First-principles data

Task: estimate the CCSD(T)//ωB97X-D3(BJ) result for the gas-phase electron-impact dissociative ionization e + CuCl(PH3) → Cu(PH3)⁺ + Cl + 2e (remark: not checked against measurements).
Answer: thermochemical threshold at 0 K 10.90 eV

Task: estimate the PBEsol result for polar orthorhombic (Pca21) ZrO2 with Sr on 3.12% of the cation sites and W on 3.12% of the cation sites (stress-free, one quasi-random Zr30SrWO64 cell) (remark: not checked against measurements).
Answer: VRH bulk modulus 192 GPa and shear modulus G (VRH) 97 GPa

Q: What does CCSD(T)//ωB97X-D3(BJ) give for the gas-phase ion-pair formation e⁻ + IrOF4 → IrOF3⁺ + F⁻ + e⁻ (remark: not checked against measurements; some of this molecule's thresholds have a large triples correction)?
A: The thermochemical threshold at 0 K is 10.60 eV.

Task: estimate the ωB97M-V/C-PCM//B3LYP-D4 result for the aqueous cleavage of the B-O bond of B(OH)2-OSi(OH)3 (a cluster model of borosilicate glass) by H3PO4 (3 further explicit waters, etchant at 1 mol/L, associative path) (remark: this method missed its lab check).
Answer: overall free-energy barrier ΔG‡ (25 °C, largest climb from the reactants or any earlier minimum) 47.0 kJ mol⁻¹ and log10 of the reaction rate per bond in 1/s from the Eyring equation at 25 °C with 1 M etchant 4.6

Task: estimate the transition-state theory on r2SCAN+rVV10 result for tetrakis(ethylmethylamido)hafnium adsorbed on pristine C54-TiSi2(001) (A = 1.57 nm² per cell) (remark: not checked against measurements; includes a rearrangement of the surface; the slab has a lower form).
Answer: Arrhenius activation energy E_a,des for desorption of the intact molecule, T = 250 °C 3.14 eV, log10 of the desorption prefactor of the molecularly adsorbed species in s⁻¹ at 250 °C 23.2, log10[k_des,mol (s⁻¹)] at 150 °C -14.2, log10[k_des,mol (s⁻¹)] at 250 °C -7.1, log10[k_des,mol (s⁻¹)] at 350 °C -2.2 and log10[k_des,mol (s⁻¹)] at 450 °C 1.2

Q: What does ωB97M-V/SMD//B3LYP-D4 with no outer waters give for the [Cu(NH2OH)(OH)] species in an aqueous medium (linear, singlet, ligand bound by 1 amine N, protonated at O on N; ligand, in any protonation state: hydroxylamine)?
A: The orbital energy of the HOMO is -9.018 eV, the energy of the lowest unoccupied molecular orbital (which may be diffuse) is 0.779 eV, the solvation free energy (continuum model) is -95.9 kJ mol⁻¹ and the total dipole moment is 7.48 D.

Task: estimate the r2SCAN+rVV10 result for the reaction [C4H12NSi]* + Ru(tmm)(CO)3 → [C4H12NSi]Ru(tmm)(CO)2* + CO (Ru(tmm)(CO)3 = tricarbonyl(trimethylenemethane)ruthenium) at a full inhibitor layer of bis(dimethylamino)dimethylsilane (bound by SiMe2(NMe2)2 + H* → SiC4H12N* + C2H7N; 3.1 per nm²), less one molecule per cell, on amorphous Ta2O5 with 4.7×10¹⁴ OH/cm² (A = 1.27 nm² per cell) (remark: an unconfirmed saddle; one patch of a glass that a learned potential made; the slab has a lower form).
Answer: d(Ru–N) of the reacting pair at the TS 2.90 Å and d(Ru–C) of the reacting pair at the TS 2.62 Å

Task: estimate the HSE06 result for the O_i defect in 3R-molybdenum(IV) sulfide [R3m, no. 160] (chemical potentials referenced to the elemental phases) (remark: a lower state may be missing; not checked against measurements).
Answer: defect formation energy E^f for a mid-gap Fermi level 0.06 eV, most stable charge state with the Fermi level at midgap 0.00 e and ΔE_f(q = 0) with the Fermi energy at the VBM 0.06 eV

Task: estimate the LAK on r2SCAN geometries result for an O atom (bonded to 3 Ga and 1 Zn; 3.51 Å from the defect) at an O vacancy (charge +2; the missing O was bonded to 2 Ga and 2 Zn; nearest metals Ga at 1.8 Å, Zn at 2.3 Å, Zn at 2.6 Å, Ga at 2.6 Å and Zn at 3.0 Å) in amorphous Ga-Zn oxide (Ga:Zn = 2:1) (remark: such values missed their lab check; a learned potential made the glass; includes a lasting rearrangement of the glass; the sign means little, as η is near 1).
Answer: ¹⁷O quadrupolar coupling constant C_Q 2.46 MHz

Q: What does r2SCAN+rVV10 give for monoclinic P21/c HfO2 with 6.25% cation-site La doping and 1.56% of O sites vacant for charge compensation (on a (001) polar-phase template at +3% epitaxial strain, in its own energetically favored orientation, one Hf30La2O63 quasirandom configuration) (remark: not checked against measurements)?
A: The tr(ε^S)/3 (static, relative) is 18.9, the static out-of-plane κ at fixed strain, long and twofold axes in the film plane is 20.9, the one third of the trace of the optical dielectric tensor is 4.54, the lowest eigenvalue of the clamped static dielectric tensor is 16.1, the intermediate principal component of the static permittivity tensor (clamped) is 19.4 and the largest principal static ε_r at constant strain is 21.1.

Q: What does HSE06 (partly with r2SCAN force constants) + T-matrix and Boltzmann transport give for the Mo_C defect in 3C-carborundum (defect charge +2, Mo in a relaxed off-site position, scattering by free carriers excluded) (remark: the same calculation in r2SCAN missed its lab check on dopants that give free carriers; the defect's scattering is probably a little low; may not be converged in the phonon mesh; from a small supercell, whose images affect the defect strongly)?
A: The 300 K lattice thermal conductivity at a defect density of 1E17 cm-3 is 536 W m⁻¹ K⁻¹, the phonon heat conductivity for 1 × 10¹⁸ defects per cubic centimetre at room temperature is 499 W m⁻¹ K⁻¹, the k_L (300 K, defect conc. 1e19 cm⁻³) is 359 W m⁻¹ K⁻¹ and the lattice thermal conductivity at room temperature for a defect concentration of 1 × 10²⁰ cm⁻³ is 159 W m⁻¹ K⁻¹.

Task: estimate the LDA result for Al- and Nb-codoped o-Hf0.5Zr0.5O2 (Pca2₁), Al at 12.5% and Nb at 12.5% of the cation sublattice (stress-free, one Hf12Zr12Al4Nb4O64 SQS, monodomain, 1 = long axis, 3 = polarization direction with fluorite as the nonpolar reference) (remark: not checked against measurements; uncertain, as one strain is very soft).
Answer: d31 piezoelectric coefficient -5.8 pm/V, d32 piezoelectric coefficient -1.7 pm/V, d15 piezoelectric coefficient -3.8 pm/V and d24 piezoelectric coefficient 15.2 pm/V

Task: estimate the HSE06 result for Mn on Zn's site in wurtzite ZnO [P63mc] (net spin 4 μB at charge +1 and 5 μB at charge 0) (remark: such values missed their lab check).
Answer: E(q = +1, R_eq of q = 0) − E(q = +1, R_eq of q = +1) 1.06 eV, Huang–Rhys factor on the q = +1 potential energy surface, starting from the q = 0 structure 22, ħΩ (charge +1, +1/0 configuration coordinate) 44 meV, E(q = 0, R_eq of q = +1) − E(q = 0, R_eq of q = 0) 1.24 eV, Huang–Rhys factor on the q = 0 potential energy surface, starting from the q = +1 structure 28 and ħΩ (charge 0, +1/0 configuration coordinate) 41 meV

Q: What does r2SCAN+rVV10 give for SiH4 adsorbed on amorphous HfO2 with 6.7×10¹⁴ OH/cm² (A = 1.19 nm² per cell) (remark: one patch of a glass that a learned potential made)?
A: The closest approach of the molecule's H to any surface Hf atom is 2.57 Å and the Bader charge of the adsorbate is 0.01 e.

Q: What does r2SCAN+rVV10//rev-vdW-DF2 give for the loss of one H atom from adsorbed CH3CH2CH2CH2 to the Ru(0001) surface, leaving CH3CH2CHCH2* and H* (remark: the same calculation in rev-vdW-DF2 missed its lab check)?
A: The activation energy from the adsorbed reactant is 0.09 eV.

Q: What does rev-vdW-DF2 on r2SCAN+rVV10 geometries give for single K atom on freestanding monolayer 1H-MoSe2 with an O_Se substitutional defect in the upper face (remark: not checked against measurements)?
A: The permeation barrier through the sheet from the upper side, relative to the adsorption site where the atom lands is 7.46 eV and the energy barrier for penetration through the sheet from below, measured from the landing site is 6.89 eV.